Calculated properties

[rev-vdW-DF2//r²SCAN+rVV10] amorphous Si3N4 surface with 4.3 NH2 nm⁻² and 4.3 NH nm⁻², reaction Mo(CO)6 → MoC6O6(NH2)* (in which the surface's Si-N bond parts, with what it took from the surface in brackets), surface cell area 1.16 nm² (remark: r2SCAN+rVV10 missed its lab check on barriers; its edge-sharing tetrahedra may be unusually reactive; one patch of a glass that a learned potential made; the slab has a lower form): activation barrier relative to the adsorbed state = 1.45 eV, TS energy relative to separated reactants = 1.04 eV